First-principles data

An ordered monolayer of the carboxylic acid C19H38O2 (R-COOH → RCOO* + ½ H2, R = octadecyl) on bare tetragonal W2N(001), of the β-Mo2N type (3.64 molecules per nm², 2 per cell) was studied in rev-vdW-DF2 (remark: not checked against measurements; the uncoated surface has a lower, rebuilt form), where its per-molecule reaction energy ΔE_r (from the uncoated surface and gaseous reactant, ΔE_r < 0 favorable) equals -4.20 eV and its monolayer formation energy per unit area from the uncoated surface and the gas (negative if favourable) equals -15.3 eV/nm².
the aqueous cleavage of the Mo-O bond of MoO2(OH)-OMoO2OH (a cluster model of MoO3) by HF2⁻ (4 further explicit waters, etchant at 1 mol/L, a path on which the metal first binds the new group) was studied in LC-ωPBE-D3(BJ)/SMD//B3LYP-D4 (remark: this method missed its lab check; includes the metal's uptake of water; the metal may hold too few waters; forms with a further bridge, which can be much lower, were left out), where its G(INT3) − G(separated reactants) at 25 °C with the bond intact and a new non-water group bound to the metal equals -32.9 kJ/mol, its ΔG‡ of TS4 (Mo–O bond scission) measured from the separated reactants at 25 °C equals -14.3 kJ/mol and its relative Gibbs energy of the post-reaction complex (25 °C, separated reactants as zero) equals -40.5 kJ/mol.
Mo(NH)I2* rearrangement to Mo(HI)NI* over Mo/N-terminated β-Mo2N(001) was studied in rev-vdW-DF2 (remark: this method puts whole depositions too far uphill; the program warned about an electronic state), where its Δ_rE for separately adsorbed species equals 2.40 eV.
Within optB88-vdW//rev-vdW-DF2, the reaction CH3CH2OH* → CH3CHOH* + H* on Ru(0001) precovered with 5.9 CH3 per nm² (1.02 nm² cell) (remark: the same calculation in rev-vdW-DF2 missed its lab check on clean surfaces' barriers) is found to have a barrier height from the adsorbed reactant to the transition state of 0.96 eV, an E_a of the reverse step, with the products adsorbed apart as the reference of 0.96 eV and a transition-state energy relative to the gas-phase reactant of 0.27 eV.
Within transition-state theory on HSE06-D3(BJ)//r²SCAN+rVV10, the reaction O-H* + SiF4 → O-SiF3* + HF (first ligand exchange) on hydroxylated α-Al2O3(0001), with 15.3 bridging OH per nm² (1.37 nm² cell) (remark: r2SCAN+rVV10 missed its lab check on barriers; a lower path may exist; the products lie above the transition state) is found to have a log10 of the pseudo-first-order rate constant (s⁻¹) for reaction of a free site with the gas at 1 Torr and 400 °C of 4.5, a base-10 logarithm of the forward reaction rate constant (s⁻¹) from the adsorbed complex at 100 °C of 8.4, a base-10 logarithm of the forward reaction rate constant (s⁻¹) from the adsorbed complex at 200 °C of 9.3, a base-10 logarithm of the forward reaction rate constant (s⁻¹) from the adsorbed complex at 300 °C of 9.9 and a base-10 logarithm of the forward reaction rate constant (s⁻¹) from the adsorbed complex at 400 °C of 10.4.
Within optB88-vdW//rev-vdW-DF2, the reaction Ni(CH3CH(CH2)CH3)(tmeda)Cl* → Ni(CH3C(CH2)CH3)(tmeda)Cl* + H* on Al-terminated Ni2Al3(10-11) (tmeda: tetramethylethylenediamine) (remark: this method puts whole depositions too far uphill; a pose with a barely broken bond is lower) is found to have a Δ_rE for separately adsorbed species of -0.16 eV.
Within hybrid DFT (HSE06), Os_Hf in monoclinic HfO2 (space group P21/c, No. 14) (charge -1, spin 1/2, about C1 symmetry, nucleus: Hf with 7 O at 2.05 to 2.23 Å, 3.16 Å from the atom with the most spin) (remark: hardly checked against measurements for such a metal; the isotropic part lacks core polarization) is found to have an isotropic component of the ¹⁷⁷Hf hyperfine tensor of 18.6 MHz and a ¹⁷⁷Hf anisotropic hyperfine parameter b (A∥ = a + 2b) of 0.43 MHz.
wurtzite AlN with Zn on 4.17% of the cation sites and Sn on 4.17% of the cation sites (stress-free, one quasi-random Al44Zn2Sn2N48 cell, lowest unconstrained path found for polarization reversal in 48 formula units) was studied in HSE06 on r²SCAN+rVV10 geometries (remark: not checked against measurements), where its barrier height for polarization switching equals 87.2 meV per formula unit.
An O atom (bonded to 3 Ga; 2.63 Å from the defect) at interstitial H (charge -1; as H on metal; nearest metals Ga at 1.5 Å, Ga at 2.5 Å, Ga at 2.8 Å, Ga at 3.0 Å and Ga at 3.2 Å) in amorphous Ga2O3 (a-Ga2O3) was studied in DFT (r2SCAN) (remark: such values missed their lab check; a learned potential made the glass; usually not the lowest form at this charge; includes a lasting rearrangement of the glass), where its C_Q (e²qQ/h) of ¹⁷O equals 3.45 MHz and its quadrupolar asymmetry parameter η_Q equals 0.35.
Within PBEsol (partly with r²SCAN force constants) + T-matrix and Boltzmann transport, Bi_As in zinc-blende InAs (space group F-43m, No. 216) (zero net charge) (remark: the same calculation in r2SCAN missed its lab check; the host's gap nearly or wholly closes in this functional) is found to have a defect concentration for a 10% reduction in lattice thermal conductivity at 300 K of 6.1e+18 cm⁻³ and a defect concentration for a 50% reduction in lattice thermal conductivity at 300 K of 1.7e+20 cm⁻³.
Within DFT (r2SCAN), an O vacancy near the interfaces of ZrO2 over SiO2 on Si(001) (interface 3 (2nd SiO2/ZrO2) + 1.8 Å into a-ZrO2, site with 3 bonded Zr) (remark: one site in one model; a lower structure may be missing; the same calculation in HSE06 missed its lab check) is found to have an effective U for charge state +1 of 0.32 eV.
Within TASK, oxygen interstitial close to the amorphous HfO2/amorphous InGaZn4O7 interface (host a-HfO2, depth from interface 2: 0.1 Å, bonded neighbors: 1 O at q = +2, 2 Hf and 1 In at q = -2) (remark: one site in one model; the defect moves or rebonds away from this site; not converged with the cell's size; its depth differs with its charge; the same calculation in HSE06 missed its lab check) is found to have an effective U for charge state -1 of -1.30 eV.
Mo_Ga in zinc-blende GaP (total magnetic moment 2 μB for q = +1 and 1 μB for q = 0) was studied in DD-r²SCAN (remark: such values missed their lab check), where its E_rel (q = +1, from the q = 0 geometry) equals 0.09 eV, its Huang-Rhys parameter for charge state +1, from the relaxed geometry of charge state 0 equals 3.4, its effective phonon energy ħΩ in charge state +1, along the +1/0 configuration coordinate equals 23 meV, its E_rel (q = 0, from the q = +1 geometry) equals 0.09 eV, its Huang-Rhys parameter for charge state 0, from the relaxed geometry of charge state +1 equals 3.3 and its effective phonon energy ħΩ in charge state 0, along the +1/0 configuration coordinate equals 23 meV.
Within HSE06 on r²SCAN geometries, an O atom (bonded to 2 Ga and 2 Zn; to 2 Ga and 1 Zn without the defect; 3.05 Å from the defect) at interstitial H (charge -1; as a hydroxyl; nearest metals Ga at 2.5 Å, Ga at 2.5 Å, Ga at 2.6 Å, Ga at 3.0 Å and Ga at 3.1 Å) in amorphous Ga-Zn mixed oxide with a molar Ga-to-Zn ratio of 2:1 (remark: such values missed their lab check; a learned potential made the glass; metals trap two of the electrons; includes a lasting rearrangement of the glass) is found to have a C_Q (e²qQ/h) of ¹⁷O of 3.47 MHz.
Within r²SCAN+rVV10//rev-vdW-DF2, the reaction Ni(CH2CHCH2)(Cp)* → Ni(CH2CHCH)(Cp)* + H* on Ni/Si-terminated NiSi(111) precovered with 2.6 H per nm² (surface cell area 1.16 nm²) (remark: the same calculation in rev-vdW-DF2 missed its lab check on clean surfaces' barriers; the surface itself rearranges; the layer rearranges into a higher form than its reference, and a lower one may exist) is found to have a transition-state energy relative to the gas-phase reactant of -0.30 eV and a ΔE_a,app (covered − clean), with gas-phase reference states of 0.59 eV.
The Va_Se–Va_Se center in cubic ZnSe (most stable geometry for each charge state) was studied in DFT (r2SCAN) (remark: not checked against measurements), where its relaxation volume ΔV_rel of the 0 charge state equals -23.1 Å³, its minimum dE_f/dε over defect orientations for biaxial tensile strain in the (001) plane, charge state 0 equals 63 meV/%, its biaxial strain coefficient of the defect formation energy ((001) plane, tensile positive), highest value over all orientations, charge state 0 equals 108 meV/%, its strain derivative of the defect formation energy for uniaxial stress along [110] (tensile strain positive), charge state 0, minimum over defect orientations equals 18 meV/% and its strain derivative of the defect formation energy for uniaxial stress along [110] (tensile strain positive), charge state 0, maximum over defect orientations equals 81 meV/%.